Calculated properties

* RuAl2 (110) surface (#139), 8.9 Å film: PBEsol (remark: doubtful: it includes the strain energy of another functional's geometry) E_surf 2.0 J m⁻²
* ordered Al0.5Ga0.5As (010) surface (#8), 17.9 Å film: LDA E_surf 0.8 J m⁻²
* ordered Ga0.8Al0.2As (010) surface (#8), 4.1 Å film: PBE E_surf 0.5 J m⁻²
* PdNiGeSi (010) surface (#31), 5.7 Å film: PBE E_surf 1.2 J m⁻²
* CoPtNi (001) surface (#10), 19.2 Å film: PBE E_surf 1.4 J m⁻²
* CoNiGeSi (P21), (100) surface, 9.1 Å film: SevenNet-l3i5 (machine-learned potential) E_surf 0.7 J m⁻²
* Cd2V2O7 (C2/m), (110) surface, 16.3 Å film: PBE (remark: doubtful: it includes the strain energy of another functional's geometry) E_surf 0.3 J m⁻²
* zinc-blende GaAs (F-43m), (110) surface, 16.3 Å film: MS2 (remark: doubtful: it includes the strain energy of another functional's geometry) E_surf 0.7 J m⁻²; vs experiment: surface energy 0.73 J/m² (single crystal, (110) face, indentation bend fracture)